* amorphous (La2O3)0.818(ZrO2)0.182: r2SCAN+rVV10 (remark: a learned potential made the glass) high-frequency dielectric constant 4.27, static relative permittivity 26.2
* amorphous (SiO2)0.64(ZnO)0.24(TiO2)0.12: DFT (r2SCAN) (remark: a learned potential made the glass) static relative permittivity 6.632
* amorphous Si0.53Mg0.47O0.749N0.521: r2SCAN+rVV10 (remark: a learned potential made the glass) Cahill minimum lattice thermal conductivity at 300 K 1.4 W/m-K, high-temperature k_min from the Cahill model 1.8 W/m-K, longitudinal speed of sound 7.97 km/s, shear wave velocity 4.47 km/s
* amorphous (SiO2)0.857(Y2O3)0.143: r2SCAN+rVV10 (remark: a learned potential made the glass) dens. 3.033 g/cc, E-modulus 73.166 GPa, ⟨CN_cation⟩ 4.591, bond length (mean) 1.859 Å, energy of formation -3.174 eV per atom